Calculated properties

formula & system & theory & remark & mean initial-state chemical shift in O 1s binding energy with respect to the same sites in the defect-free host [eV] \\
\hline
low-density a-InGaZnO$_4$ (ρ = 5.53 g/cm³) & 14 non-hydroxyl O atoms (those within 4 Å of the defect) at an O vacancy holding two H (charge +2; as one H on metal and a hydroxyl; the missing O was bonded to 4 In; nearest metals In at 2.3 Å, In at 2.3 Å, In at 2.3 Å, In at 2.6 Å and Ga at 3.6 Å) & r²SCAN & not checked against measurements; a learned potential made the glass; without the cell's charged background, about 0.2 eV higher per unit of positive charge & 0.29 \\